First-principles data

Crystal	Space group	System	Method	Remark	N(E) within ~0.4 eV of EF [states/eV per atom]
NbRuAl2	I-4m2	-	DFT-PBE	-	0.527
Li2Sn5	#127	Au at the Li position (Au_Li), substituted fraction x = 1/8	DFT-PBEsol	doubtful	0.360
A15 SnZr3	-	Ge at the Sn position (Ge_Sn), 25% Ge substitution	WC	-	1.239
face-centered cubic Cu	-	-	DFT (LDA)	-	0.285